Formula, Case, Functional, Remark, ¹⁷O quadrupole coupling C_Q (eQV_zz/h) [MHz]
amorphous InGaZnO4 of low density (5.53 g/cm³), "O atom (bonded to 1 Ga and 2 Zn; 2.78 Å from the defect) at an O vacancy holding two H (charge +2; as one H on metal and a hydroxyl; the missing O was bonded to 2 In, 1 Ga and 1 Zn; nearest metals Ga at 1.7 Å, Zn at 2.0 Å, In at 2.6 Å, In at 2.9 Å and Ga at 3.1 Å)", LAK on r²SCAN geometries, "such values missed their lab check; a learned potential made the glass; the sign means little, as η is near 1", -4.92